Simulation summary

Formula; Space group; Case; Theory; Film refractive index at 365 nm; Extinction coefficient κ of the film at a wavelength of 365 nm
cubic GaSb; -; gap: G0W0, wavelength: 365, period: 100, width: 30, height: 150; r²SCAN+rVV10 with the gap of G0W0@r²SCAN, with independent particles; 3.94; 1.75
Ba6IrO2; C2/m; gap: HSE06, wavelength: 365, period: 100, width: 30, height: 150; r²SCAN, with independent particles; 1.85; 1.55
BaV8O16; P-1; gap: own, wavelength: 365, period: 100, width: 30, height: 150; r²SCAN+U, with independent particles; 2.80; 0.63
InRuO4; P2/c; gap: own, wavelength: 365, period: 100, width: 30, height: 150; r²SCAN, with independent particles; 2.39; 1.21
ScZrRu2; Fm-3m; gap: HSE06, wavelength: 365, period: 100, width: 30, height: 200; r²SCAN, with independent particles; 3.84; 2.55
Heusler Cu2ZrIn; -; gap: HSE06, wavelength: 365, period: 100, width: 30, height: 150; PBEsol, with independent particles; 3.44; 2.27
WC-type ZrSe; -; gap: HSE06, wavelength: 365, period: 100, width: 30, height: 150; PBEsol, with independent particles; 2.68; 1.95
VSbO5; C2/c; gap: own, wavelength: 365, period: 100, width: 30, height: 150; r²SCAN+U, with independent particles; 2.68; 0.28
Ta2VSe6; P-31m; gap: HSE06, wavelength: 365, period: 100, width: 30, height: 150; r²SCAN+rVV10, with independent particles; 2.72; 1.09
Ba5Ag2Bi; I4/mcm; gap: HSE06, wavelength: 365, period: 100, width: 30, height: 150; r²SCAN, with independent particles; 1.73; 1.94
Zr2CS MAX phase; -; gap: HSE06, wavelength: 365, period: 100, width: 30, height: 150; PBEsol, with independent particles; 2.50; 1.84
Cr3S4-type Co3Se4; -; gap: HSE06, wavelength: 365, period: 100, width: 30, height: 150; r²SCAN+rVV10, with independent particles; 2.25; 2.08